First-principles data

PBEsol at r²SCAN's lattice predicts that Si on Hf's site next to interstitial O in HfO2 [Pca21] (charge 0, C1 symmetry) (remark: the structure may be metastable in r2SCAN) has a bond length O-O (at the defect) of 1.427 Å and a mean distance from Si to 2 O neighbours (for the defect's Si) of 1.769 Å.